Computed values

low-density amorphous structure of InGaZnO4 at 5.53 grams per cubic centimetre, Ga atom (bonded to 4 O; 3.80 Å from the defect) at interstitial H (charge +1; as a hydroxyl; nearest metals In at 2.7 Å, In at 2.8 Å, In at 3.0 Å, Ga at 3.2 Å and Ga at 3.3 Å) / r²SCAN (remark: not checked against measurements; a learned potential made the glass; includes a lasting rearrangement of the glass; without the cell's charged background, about 0.2 eV higher per unit of positive charge; with the core hole its sign may differ) / initial-state Ga 1s core-level shift (CLS) from the mean Ga binding energy in the defect-free film 0.50 eV / initial-state gallium 1s core-electron binding energy minus that of the same atom without the defect 0.42 eV
amorphous oxide with a metal composition of In:Ga:Zn = 1:2:1, Ga atom (bonded to 4 O; to 5 O without the defect; 2.33 Å from the defect) at an O vacancy (charge 0; the missing O was bonded to 1 In and 3 Ga; nearest metals Ga at 1.4 Å, In at 2.0 Å, Ga at 2.3 Å, Ga at 2.6 Å and Ga at 3.5 Å) / r²SCAN (remark: not checked against measurements; a learned potential made the glass; with the core hole its sign may differ) / initial-state Ga 1s core-level shift (CLS) from the mean Ga binding energy in the defect-free film 0.21 eV / initial-state gallium 1s core-electron binding energy minus that of the same atom without the defect 0.04 eV
amorphous oxide with a metal composition of In:Ga:Zn = 1:4:1, Ga atom (bonded to 5 O; 3.53 Å from the defect) at an O vacancy holding one H (charge +1; as H on metal; the missing O was bonded to 1 In, 2 Ga and 1 Zn; nearest metals Ga at 1.8 Å, Zn at 2.1 Å, Ga at 2.3 Å, In at 2.4 Å and Ga at 3.5 Å) / r²SCAN (remark: not checked against measurements; a learned potential made the glass; without the cell's charged background, about 0.2 eV higher per unit of positive charge; with the core hole its sign may differ) / initial-state Ga 1s core-level shift (CLS) from the mean Ga binding energy in the defect-free film -0.09 eV / initial-state gallium 1s core-electron binding energy minus that of the same atom without the defect -0.01 eV
amorphous ternary oxide containing indium and gallium in a mole ratio of 1 to 5, Ga atom (with a share of the trapped electrons; neighbours O at 1.86, 1.91 and 1.98 Å; nearest metal Ga at 2.38 Å; 5.47 Å from the defect) at interstitial H (charge -1; as a hydroxyl; nearest metals Ga at 2.6 Å, Ga at 2.6 Å, Ga at 2.8 Å, Ga at 2.8 Å and In at 3.0 Å) / r²SCAN (remark: not checked against measurements; a learned potential made the glass; the structure isn't a minimum in HSE06; metals trap two of the electrons, and in HSE06 such forms are almost never as stable as charge +1; includes a lasting rearrangement of the glass; without the cell's charged background, about 0.2 eV higher per unit of positive charge; with the core hole its sign may differ) / initial-state Ga 1s core-level shift (CLS) from the mean Ga binding energy in the defect-free film 0.27 eV / initial-state gallium 1s core-electron binding energy minus that of the same atom without the defect -0.29 eV
amorphous ternary oxide containing indium and gallium in a mole ratio of 2 to 1, Ga atom (bonded to 5 O; 3.91 Å from the defect) at an O vacancy holding one H (charge +1; as H on metal; the missing O was bonded to 2 In and 2 Ga; nearest metals Ga at 2.0 Å, In at 2.0 Å, In at 2.2 Å, Ga at 2.5 Å and Ga at 3.7 Å) / r²SCAN (remark: not checked against measurements; a learned potential made the glass; without the cell's charged background, about 0.2 eV higher per unit of positive charge; with the core hole its sign may differ) / initial-state Ga 1s core-level shift (CLS) from the mean Ga binding energy in the defect-free film -0.07 eV / initial-state gallium 1s core-electron binding energy minus that of the same atom without the defect 0.05 eV
amorphous ternary oxide containing gallium and zinc in a mole ratio of 5 to 1, Ga atom (bonded to 4 O; 3.81 Å from the defect) at an O vacancy with one H 2.0 Å away (charge -1; as H on metal; the missing O was bonded to 3 Ga; the metals nearest to the vacant site are Ga at 1.2 Å, Ga at 1.5 Å, Ga at 2.9 Å, Ga at 3.3 Å and Ga at 3.5 Å) / r²SCAN (remark: not checked against measurements; a learned potential made the glass; metals trap two of the electrons; includes a lasting rearrangement of the glass; without the cell's charged background, about 0.2 eV higher per unit of positive charge; with the core hole its sign may differ) / initial-state Ga 1s core-level shift (CLS) from the mean Ga binding energy in the defect-free film -0.08 eV / initial-state gallium 1s core-electron binding energy minus that of the same atom without the defect -0.43 eV
amorphous oxide with a metal composition of In:Ga:Zn = 3:2:1, Ga atom (bonded to 5 O; 3.76 Å from the defect) at interstitial H (charge -1; as a hydroxyl; nearest metals Zn at 2.4 Å, Zn at 2.6 Å, Ga at 2.7 Å, In at 2.7 Å and In at 3.0 Å) / r²SCAN (remark: not checked against measurements; a learned potential made the glass; metals trap two of the electrons, and in HSE06 such forms are almost never as stable as charge +1; includes a lasting rearrangement of the glass; without the cell's charged background, about 0.2 eV higher per unit of positive charge; with the core hole its sign may differ) / initial-state Ga 1s core-level shift (CLS) from the mean Ga binding energy in the defect-free film 0.14 eV / initial-state gallium 1s core-electron binding energy minus that of the same atom without the defect -0.06 eV
amorphous Ga2O3, Ga atom (bonded to 4 O; to 5 O without the defect; 1.73 Å from the defect) at an O vacancy (charge 0; the missing O was bonded to 3 Ga; nearest metals Ga at 1.6 Å, Ga at 1.7 Å, Ga at 1.8 Å, Ga at 3.2 Å and Ga at 3.4 Å) / r²SCAN (remark: not checked against measurements; a learned potential made the glass; with the core hole its sign may differ) / initial-state Ga 1s core-level shift (CLS) from the mean Ga binding energy in the defect-free film 0.32 eV / initial-state gallium 1s core-electron binding energy minus that of the same atom without the defect 0.16 eV